Task: estimate the PET-OMAD-S (machine-learned potential) result for InGaS2 (space group Pmn21).
Answer: volume 21 Å³/atom

Q: What does optB88-vdW give for Ni₇Sn₄ (space group P6̄m2, hexagonal)?
A: The density of states within about 0.4 eV of the Fermi level is 0.579 states/eV per atom.

Q: What does HSE06@PBE give for a freestanding sheet of bismuth sulfide (Bi₂S₃) (parallel-stacked bilayer, S on top of Bi)?
A: The calculated band gap is 1.5 eV.

Task: estimate the PBE+D3(BJ) result for a sheet of CdI2 (two layers, parallel, I over Cd).
Answer: binding energy of the two layers 0.210 J/m²